We ran PET-OMAD-S (machine-learned potential) on Pd₄SrBaAs₄ [C2/m] and found that its volume is 20 Å³ per atom.

When TiZrBr₃Cl₃ [P31m] is calculated with vdW-DF-C09, the volume is 25 Å³ per atom.

When ScB₂As₃ [P6̄m2] is calculated with optB88-vdW, the density of states within about 0.4 eV of the Fermi level is 0.463 states/eV per atom.

In experiments on Cs2NaLuCl6 (Fm-3m), a = 10.655 Å (elpasolite (cubic K2NaAlF6 type), powder X-ray diffraction). We ran DFT (PBEsol) on elpasolite Cs2NaLuCl6 [Fm-3m] and found that its density is 3.800 g/cm³, its mean distance to the nearest neighbour is 2.813 Å, its lattice constant a is 10.57 Å and its mean distance from the Lu site to its 6 nearest neighbours is 2.560 Å.

We ran PET-OMat-S (machine-learned potential) on FeCrB₈ [C2/m] (remark: without LO-TO splitting) and found that its highest zone-center phonon frequency is 935 cm⁻¹.

We ran DFT (PBEsol) on SnPb [F222] and found that its volume is 29 Å³ per atom.

When Mo₄SSe₅Te₂ [Pm] is calculated with DFT-LDA, the theoretical band gap is 0.4 eV.

We ran DFT (PBE) on Hf₄CNS₂ [P312] and found that its density is 11.39 g/cm³, its mean distance to the nearest neighbour is 2.366 Å, its lattice constant a is 5.819 Å and its lattice constant c is 11.99 Å.